First-principles data

Calculations on a neutral Cd atom on In's site in InP (001) (clean, 2x4 mixed-dimer reconstruction) (2.77 nm² surface cell) with r2SCAN+rVV10 (remark: this method missed its lab check) yield an E<sub>seg</sub>(6→surface), negative = favourable of -0.40 eV, a segregation energy from the sixth atomic layer to the second atomic layer (a fourfold site next to one cation) (negative if favourable) of -0.15 eV, a segregation energy from the sixth atomic layer to the second atomic layer (a fourfold site next to two cations) (negative if favourable) of -0.30 eV, a segregation energy from the sixth atomic layer to the second atomic layer (a threefold site next to one cation) (negative if favourable) of -0.54 eV and a ΔE<sub>seg</sub> (L6 → L4), <0 favourable of -0.23 eV.
With rev-vdW-DF2//r2SCAN+rVV10, we obtain for a neutral Te atom on P's site in clean (110) surface of GaP (1.25 nm² surface cell) (remark: r2SCAN+rVV10 missed its lab check; may include the trapping of the dopant's carrier) an E<sub>seg</sub>(6→surface), negative = favourable of -1.34 eV, a ΔE<sub>seg</sub> from layer 6 to layer 2, negative when the atom prefers layer 2 of -0.42 eV, an energy change on moving the atom from the sixth layer to the third layer of -0.42 eV and a ΔE<sub>seg</sub> (L6 → L4), <0 favourable of -0.22 eV.
Calculations on a neutral Al atom on Ge's site in Cl/Ge(110) (1.36 nm² surface cell) with RPBE//r2SCAN+rVV10 (remark: r2SCAN+rVV10 missed its lab check; includes the strain of a crowded layer) yield an E<sub>seg</sub>(6→surface), negative = favourable of -0.80 eV, a ΔE<sub>seg</sub> from layer 6 to layer 2, negative when the atom prefers layer 2 of -0.07 eV, an energy change on moving the atom from the sixth layer to the third layer of -0.09 eV and a ΔE<sub>seg</sub> (L6 → L4), <0 favourable of -0.11 eV.
Calculations on a neutral Sn atom on Al's site in clean AlAs(110) (1.36 nm² cell) with HSE06-D3(BJ)//r2SCAN+rVV10 (remark: r2SCAN+rVV10 missed its lab check; its electronic state is in doubt) yield an E<sub>seg</sub>(6→surface), negative = favourable of -1.14 eV, a ΔE<sub>seg</sub> from layer 6 to layer 2, negative when the atom prefers layer 2 of -0.41 eV, an energy change on moving the atom from the sixth layer to the third layer of -0.33 eV and a ΔE<sub>seg</sub> (L6 → L4), <0 favourable of -0.25 eV.
With r2SCAN+rVV10, we obtain for a neutral S atom on As's site in clean (110) surface of InAs (1.57 nm² surface cell) (remark: this method missed its lab check; may include the trapping of the dopant's carrier) an E<sub>seg</sub>(6→surface), negative = favourable of -0.62 eV, a ΔE<sub>seg</sub> from layer 6 to layer 2, negative when the atom prefers layer 2 of -0.24 eV, an energy change on moving the atom from the sixth layer to the third layer of -0.01 eV and a ΔE<sub>seg</sub> (L6 → L4), <0 favourable of -0.03 eV.
Calculations on a neutral Sb atom on As's site in clean (110) surface of AlAs (1.36 nm² surface cell) with rev-vdW-DF2//r2SCAN+rVV10 (remark: r2SCAN+rVV10 missed its lab check) yield an E<sub>seg</sub>(6→surface), negative = favourable of -0.45 eV, a ΔE<sub>seg</sub> from layer 6 to layer 2, negative when the atom prefers layer 2 of -0.07 eV, an energy change on moving the atom from the sixth layer to the third layer of -0.09 eV and a ΔE<sub>seg</sub> (L6 → L4), <0 favourable of -0.01 eV.
With HSE06-D3(BJ)//r2SCAN+rVV10, we obtain for a neutral Si atom on Al's site in clean (110) surface of AlSb (1.61 nm² surface cell) (remark: r2SCAN+rVV10 missed its lab check; its electronic state is in doubt) an E<sub>seg</sub>(6→surface), negative = favourable of -0.83 eV, a ΔE<sub>seg</sub> from layer 6 to layer 2, negative when the atom prefers layer 2 of -0.40 eV, an energy change on moving the atom from the sixth layer to the third layer of -0.37 eV and a ΔE<sub>seg</sub> (L6 → L4), <0 favourable of -0.22 eV.
With r2SCAN+rVV10, we obtain for a neutral B atom on Ga's site in clean (110) surface of GaSb (1.58 nm² surface cell) (remark: this method missed its lab check) an E<sub>seg</sub>(6→surface), negative = favourable of 0.03 eV, a ΔE<sub>seg</sub> from layer 6 to layer 2, negative when the atom prefers layer 2 of -0.07 eV, an energy change on moving the atom from the sixth layer to the third layer of -0.07 eV and a ΔE<sub>seg</sub> (L6 → L4), <0 favourable of -0.01 eV.
With RPBE//r2SCAN+rVV10, we obtain for a neutral C atom on P's site in clean (110) surface of InP (1.47 nm² surface cell) (remark: r2SCAN+rVV10 missed its lab check) an E<sub>seg</sub>(6→surface), negative = favourable of 0.04 eV, a ΔE<sub>seg</sub> from layer 6 to layer 2, negative when the atom prefers layer 2 of -0.07 eV, an energy change on moving the atom from the sixth layer to the third layer of 0.11 eV and a ΔE<sub>seg</sub> (L6 → L4), <0 favourable of -0.02 eV.
Calculations on a neutral Te atom on Sb's site in clean (110) surface of GaSb (1.58 nm² surface cell) with HSE06-D3(BJ)//r2SCAN+rVV10 (remark: r2SCAN+rVV10 missed its lab check; its electronic state is in doubt; may include the trapping of the dopant's carrier) yield an E<sub>seg</sub>(6→surface), negative = favourable of -1.00 eV, a ΔE<sub>seg</sub> from layer 6 to layer 2, negative when the atom prefers layer 2 of -0.49 eV, an energy change on moving the atom from the sixth layer to the third layer of -0.35 eV and a ΔE<sub>seg</sub> (L6 → L4), <0 favourable of -0.31 eV.